Computed values

Compound	Space group	System	measured	Functional	Remark	Result
trigonal TiTa3Si2C6	No. 156	-	-	BEEF-vdW	-	energy of formation -0.03 eV/atom
triclinic CuFeCl3I	No. 1	-	-	SevenNet-l3i5 (machine-learned potential)	not the ground state	lowest optical phonon at the zone centre (negative if imaginary) 33.78 cm⁻¹
La2S2HF	Pmmn	-	-	HSE06	-	calculated band gap 3.19 eV
ScSiTe3	R-3	-	-	r2SCAN+D3(BJ)	-	mean electron mass 0.69 m_e
monoclinic ZrV2S4	No. 8	-	-	OFR2	-	density of states within about 0.2 eV of the Fermi level 0.350 states/eV per atom; largest spin moment on one atom 2.157 μB
Heusler TiCu2Al	-	-	-	HSE06	-	elastic constant C44 107.8 GPa; Poisson's ratio (Hill average) 0.298; longitudinal speed of sound in a polycrystal 6.072 km/s; transverse speed of sound in a polycrystal 3.255 km/s; elastic Debye temperature 454.1 K
triclinic Ni2Pd2Au3In2	No. 1	ordered P1 structure	-	GGA-PBEsol	-	density of states within about 0.4 eV of the Fermi level 0.520 states/eV per atom; energy relative to the Cm order -9.786 meV/atom
tetragonal CdSnP2	No. 115	-	-	SevenNet-0 (machine-learned potential)	-	volume 26.3 Å³/atom
orthorhombic IrCo5Ag2	No. 38	ε_[001] = +0.5%, uniaxial	-	GGA-PBEsol	-	density of states within about 0.2 eV of the Fermi level 1.180 states/eV per atom; spin polarisation near the Fermi level -65.77 %; largest spin moment on one atom 1.856 μB; energy relative to the unstrained cell 0.168 meV/atom; uniaxial stress, positive in tension 0.679 GPa
monoclinic IrTeBr	No. 12	-	-	PET-OMat-S+D3(BJ) (machine-learned potential)	-	bulk modulus 45 GPa
hexagonal CaMgGe	No. 189	ε_[0001] = +1.6%, uniaxial	-	PBE0	doubtful: the run may have ended in a false, metastable or unconverged electronic or spin state	calculated band gap 0.30 eV
C20H8O2	P21/c	-	-	r2SCAN+D3(BJ)-ATM	-	volume 9.6 Å³/atom
hexagonal ScZr8	No. 191	-	-	LDA	doubtful: it includes the strain energy of another functional's geometry	energy of formation -0.01 eV/atom
hexagonal PtAu15	No. 187	-	-	EAM (force field)	without LO-TO splitting	top optical phonon 126 cm-1
Ti4CrN4	I4/m	-	-	GGA-PBEsol	-	bulk modulus 253 GPa
tetragonal IrCoNi4Al6	No. 107	-	-	r²SCAN	-	volume 12.0 Å³/atom
Sr2Au6Sn	C2/m	-	-	r²SCAN	-	energy of formation -0.56 eV/atom
trigonal Nb2C	No. 164	(11-20) biaxial strain, ε = -1%	unstrained NbC0.5 (alloy, orthorhombic): band gap 0 eV (a metal, no gap)	PBEsol+DMFT	-	calculated band gap 0.00 eV
trigonal Ti4Ga2GeC	No. 164	-	-	SevenNet-l3i5 (machine-learned potential)	-	volume 15.3 Å³/atom
PS2	C2/m	-	-	rev-vdW-DF2	-	calculated band gap 0.63 eV
trigonal Ru5Ni2Sn4	No. 156	-	-	PET-OMat-S (machine-learned potential)	-	lowest optical phonon at the zone centre (negative if imaginary) 41.61 cm⁻¹
ZnSnO3	R32	-	-	PBEsol+D3(BJ)	-	lowest optical phonon at the zone centre (negative if imaginary) 119.5 cm⁻¹
tetragonal K2MoOCl5	No. 107	-	-	WC	-	net moment 0.11 μB/atom
orthorhombic CaZnO2	No. 59	-	-	HSE06@PBE	-	calculated band gap 4.20 eV